BiAlBr6 [R3], temperature: 300, bands: hse06, carriers: holes, doping: 19 | derived from HSE06 and from r2SCAN's bands fitted to HSE06's (with spin-orbit coupling) | calculated SOC-corrected band gap: 2.98 eV
trigonal Ba$_3$Mg$_4$Cd$_2$As$_6$ [P31m], temperature: 300, bands: hse06, carriers: electrons, doping: 19 | derived from HSE06 and from r2SCAN's bands fitted to HSE06's (with spin-orbit coupling) | calculated SOC-corrected band gap: 1.50 eV
rhombohedral Li$_2$Mg$_2$Se$_3$ [R-3m], temperature: 300, bands: hse06, carriers: holes, doping: 19 | derived from HSE06+D3 and from r2SCAN's bands fitted to HSE06's (with spin-orbit coupling) | calculated SOC-corrected band gap: 3.55 eV
tetragonal RbLiS [P4/nmm] | r2SCAN's bands with HSE06's correction to the gap (with spin-orbit coupling) | calculated SOC-corrected band gap: 3.80 eV
tetragonal CuAl$_2$AsSe$_2$ [I-4m2] | r2SCAN's bands with HSE06's correction to the gap (with spin-orbit coupling) | calculated SOC-corrected band gap: 1.79 eV
rhombohedral Li$_4$MgSeS$_2$ [R3m], temperature: 300, bands: hse06, carriers: holes, doping: 19 | derived from HSE06 and from r2SCAN's bands fitted to HSE06's (with spin-orbit coupling) | calculated SOC-corrected band gap: 4.05 eV
monoclinic PtI$_2$ (platinum(II) iodide) [P2$_1$/c], temperature: 300, carriers: electrons, doping: 19 | derived from HSE06 and from r2SCAN's bands with HSE06's correction to the gap (with spin-orbit coupling) | calculated SOC-corrected band gap: 1.46 eV
tetragonal Mg$_2$GeO$_4$ (magnesium orthogermanate) [P4$_1$22], temperature: 300, bands: hse06, carriers: electrons, doping: 19 | derived from HSE06 and from r2SCAN's bands fitted to HSE06's (with spin-orbit coupling) | calculated SOC-corrected band gap: 5.70 eV; vs expt.: Mg2GeO4 (spinel, Fd-3m): optical gap = 5.1 eV (film, spectroscopic ellipsometry)